Computed values

## GeS(001) covered by InSe(0001) (P-6m2)
r²SCAN+rVV10 with HSE06 band edges results
valence band offset (InSe relative to GeS): -0.61 eV
conduction band offset (InSe relative to GeS): -1.19 eV

## SrMoO4(001) covered by MgS(100)
r²SCAN+rVV10 with HSE06 band edges results
valence band offset (MgS relative to SrMoO4): 2.82 eV
conduction band offset (MgS relative to SrMoO4): 1.47 eV

## HfS2(0001) covered by CuAlS2(101)
r²SCAN+rVV10 with HSE06 band edges results
valence band offset (CuAlS2 relative to HfS2): 0.76 eV
conduction band offset (CuAlS2 relative to HfS2): 2.05 eV

## Pnma GeS(100) on P63mc CdS(11-20)
r²SCAN+rVV10 with HSE06 band edges results
valence band offset (GeS relative to CdS): 1.08 eV
conduction band offset (GeS relative to CdS): 0.58 eV

## P-3m1 SnS2(0001) on Fd-3m Si(111)
r²SCAN+rVV10 with HSE06 band edges results
valence band offset (SnS2 relative to Si): -1.11 eV
conduction band offset (SnS2 relative to Si): 0.06 eV

## Ca4P2O(001) covered by Lu2O3(100)
r²SCAN+rVV10 with HSE06 band edges results
valence band offset (Lu2O3 relative to Ca4P2O): -3.70 eV
conduction band offset (Lu2O3 relative to Ca4P2O): -0.02 eV

## LaCrO3(110) covered by rhombohedral Ga2O3(01-12)
r²SCAN+rVV10 with HSE06 band edges results
valence band offset (Ga2O3 relative to LaCrO3): -1.35 eV
conduction band offset (Ga2O3 relative to LaCrO3): -1.12 eV

## CuGaSe2(101) covered by ZnGeAs2(101), lattice match 2
HSE results
remark: this method missed its lab check
valence band offset (ZnGeAs2 relative to CuGaSe2): 0.06 eV
conduction band offset (ZnGeAs2 relative to CuGaSe2): -0.26 eV

## GaAs(100) covered by InP(100), lattice match 2
HSE results
valence band offset (InP relative to GaAs): -0.40 eV

## WO3(001) covered by SrCN2(01-12)
r²SCAN+rVV10 with HSE06 band edges results
valence band offset (SrCN2 relative to WO3): 1.60 eV
conduction band offset (SrCN2 relative to WO3): 4.34 eV

## AlInP2(100) [zincblende (110)] covered by K3OI(100)
r²SCAN+rVV10 with HSE06 band edges results
valence band offset (K3OI relative to AlInP2): 0.57 eV
conduction band offset (K3OI relative to AlInP2): 0.74 eV

## GeSe(100) covered by Sm2O2Te(101)
r²SCAN+rVV10 with HSE06 band edges results
remark: 4f levels left out
valence band offset (Sm2O2Te relative to GeSe): 0.52 eV
conduction band offset (Sm2O2Te relative to GeSe): 1.22 eV

## Mg2SiO4(100) covered by InGaO3(0001)
r²SCAN+rVV10 with HSE06 band edges results
valence band offset (InGaO3 relative to Mg2SiO4): -2.23 eV
conduction band offset (InGaO3 relative to Mg2SiO4): -5.72 eV

## La2TiO5(001) covered by ZnSnP2(110)
r²SCAN+rVV10 with HSE06 band edges results
valence band offset (ZnSnP2 relative to La2TiO5): 2.69 eV
conduction band offset (ZnSnP2 relative to La2TiO5): -0.69 eV

## C2/c GdNbO4(010) on P42/mnm TiO2(100)
r²SCAN+rVV10 with HSE06 band edges results
remark: 4f levels left out
valence band offset (GdNbO4 relative to TiO2): -0.50 eV
conduction band offset (GdNbO4 relative to TiO2): 1.31 eV

## OsAl2(001) covered by Ba5Sb4(001)
r²SCAN+rVV10 with HSE06 band edges results
valence band offset (Ba5Sb4 relative to OsAl2): 0.17 eV
conduction band offset (Ba5Sb4 relative to OsAl2): -0.15 eV